First-principles data

Ba3Pd2Bi3 [Cmcm, no. 63], (010) facet by DFT-r2SCAN => adsorption energy of whole CO2 in r2SCAN -1.37 eV